Computed values

α-GaN, complex of a nitrogen self-interstitial and a scandium atom occupying a gallium lattice site, charge +1, spin 1, about Cs symmetry, nucleus: Ga with 4 N at 1.90 to 1.93 Å, 1.93 Å from the atom with the most spin by PBEsol on HSE06 geometries (remark: the isotropic part lacks core polarization) -> Fermi contact term for ⁶⁹Ga 52.0 MHz, anisotropic part (A∥ − a_iso)/2 of the ⁶⁹Ga hyperfine interaction 14.3 MHz
β-Ga2O3 (C2/m), Sr on Ga's site, charge +1, spin 1, on the Ga site with 6 O at a mean 2.00 Å, about Cs symmetry, nucleus: Ga with 6 O at 1.93 to 2.08 Å, 4.11 Å from the atom with the most spin, mean of 2 alike by PBEsol on HSE06 geometries (remark: a lower, rearranged state exists; the isotropic part lacks core polarization) -> Fermi contact term for ⁶⁹Ga -11.9 MHz, anisotropic part (A∥ − a_iso)/2 of the ⁶⁹Ga hyperfine interaction 1.09 MHz